DFT results

r2SCAN+SOC predicts that a neutral Y vacancy in tetragonal YPt2Pd (P4/mmm, no. 123) (32-atom supercell, elemental reference states) (remark: doubtful: it includes the strain energy of another functional's geometry) has a formation energy of 5.7 eV.

HSE12 predicts that an I substitutional on S (site 2 of 2) in tetragonal BaLaMn2S5 (P4/mmm, no. 123) (1 in every 20 substituted) (remark: not the ground state) has a net magnetic moment of the simulation cell (spin only) of 37 μB and a maximum spin magnetic moment on a single atom of 4.352 μB.